Q: What does one-shot HSE06 on r2SCAN+rVV10 orbitals and geometries give for a vacuum-separated Hf₀.₅Zr₀.₅O₂ (101) slab containing 2 cation planes and constructed from the tetragonal structure (space group P42/nmc) (indices in the a, b, c = 3.6, 3.6, 5.2 Å setting, Hf/Zr alternating plane by plane, adsorbate-free) (remark: not checked against measurements)?
A: The surface energy σ (mean of both faces) is 1.12 J/m^2, the energy measured from that of the bulk P21/c monoclinic structure is 915.8 meV per cation and the parent-crystal ΔE vs. bulk monoclinic (P21/c) is 125.9 meV per cation.

Q: What does LDA on r2SCAN+rVV10 geometries give for a slab model of the monoclinic HfO₂ (111) surface (P21/c, free-standing, 5 cation layers) (pristine surface) (remark: not checked against measurements)?
A: The surface energy σ (mean of both faces) is 1.64 J/m^2, the energy measured from that of the bulk P21/c monoclinic structure is 498.6 meV per cation and the abs. face-to-face vacuum-level offset is 0.00 eV.

Q: What does LDA on r2SCAN+rVV10 geometries give for a free-standing (001) film of 8 cation layers cut from tetragonal (P42/nmc) ZrO2 (indexed on a 3.6 × 3.6 × 5.2 Å cell, bare) (remark: not checked against measurements)?
A: The surface energy σ (mean of both faces) is 1.66 J/m^2, the energy measured from that of the bulk P21/c monoclinic structure is 390.3 meV per cation, the parent-crystal ΔE vs. bulk monoclinic (P21/c) is 54.7 meV per cation and the abs. face-to-face vacuum-level offset is 0.00 eV.